B2GP-PLYP-D3(BJ)//ωB97X-D3(BJ) gives the gas-phase dissociative electron attachment e⁻ + ZnH(hmds) → Zn(hmds) + H⁻ (hmds: bis(trimethylsilyl)amido) (remark: not checked against measurements) a thermochemical reaction threshold ΔE(0 K) of 2.89 eV.
B2GP-PLYP-D3(BJ)//ωB97X-D3(BJ) gives Cl⁺ fragment ion production via e⁻ + MnCl2 → MnCl + Cl⁺ + 2e⁻ in the gas phase (remark: not checked against measurements) a thermochemical reaction threshold ΔE(0 K) of 17.36 eV.
PBE0-D3(BJ)//ωB97X-D3(BJ) gives the gas-phase ion-pair formation e⁻ + IrCp(PH3) → IrCp⁻ + PH3⁺ + e⁻ (remark: not checked against measurements) a thermochemical reaction threshold ΔE(0 K) of 11.08 eV.
r2SCAN-D4//ωB97X-D3(BJ) gives the gas-phase ion-pair formation e⁻ + SiOI2 → SiI2⁺ + O⁻ + e⁻ (remark: not checked against measurements) a thermochemical reaction threshold ΔE(0 K) of 12.61 eV.